bixbyite In2O3 (Ia-3), Au on In's site, charge +1, spin 1/2, on the In site with 6 O at a mean 2.18 Å, about Ci symmetry, nucleus: Au with 6 O at 2.03 to 2.27 Å, part of the defect and with the most spin by DD-PBE0 on HSE06 geometries (remark: this charge is never the stable one) -> net spin on the atom (in its Voronoi cell) 0.380 electrons
zinc-blende BN, V_B-C_B associate, charge state -1, total spin 1/2, point group approx. Cs by r2SCAN on HSE06 geometries -> net spin on all the B atoms -0.02 electrons, net spin on all the C atoms 0.00 electrons, net spin on all the N atoms 1.02 electrons